DFT results

Calculations on a neutral vacancy on the Al sublattice (V_Al) (site 3 of 4) in Ti2NbAl9 (Immm) (36-atom simulation cell, with respect to the elemental phases) with r²SCAN yield a formation enthalpy of 2.85 eV.
Calculations on a neutral Zr-on-Mn antisite in MnV2ZrO6 (R3) (40-atom cell, from the pure elements) with PBEsol yield a formation enthalpy of -3.41 eV.